Simulation summary

r2SCAN+rVV10 run on short-circuited capacitor of tetragonal P4mm PbTiO3(001) with VN(001) electrodes, 17 cation planes thick, ending in PbO, rock-salt VN strained to fit the film, abrupt single-domain model (remark: not checked against measurements; the electrode is strained by up to 5.3%; carriers spilled into the film in r2SCAN+rVV10, so barriers and fields reflect a pinned band edge, not the interface) finished: fraction of the bulk out-of-plane polarization retained at the center of the film = 102 %
PBE0-D3(BJ)//ωB97X-D3(BJ) run on reactant complex of the gas-phase oxygen transfer MoOCl3 + CO → MoCl3 + CO2, S = 1/2 (remark: not checked against measurements) finished: ΔH(298 K) relative to separated reactants = -52.4 kJ/mol